{"formula": "SrAu2Zn", "sg": "Pnma", "xc": "DFT-r2SCAN", "mean net atomic charge of Sr from Bader analysis [e]": 1.42, "mean net atomic charge of Au from Bader analysis [e]": -0.86, "mean net atomic charge of Zn from Bader analysis [e]": 0.31}
{"formula": "Rh₃Ir₃Pt", "sg": "R-3", "xc": "DFT-r2SCAN", "perceptual lightness L*": 91, "a*": -1, "b* coordinate in CIELAB colour space": 2, "chroma (C*_ab)": 2}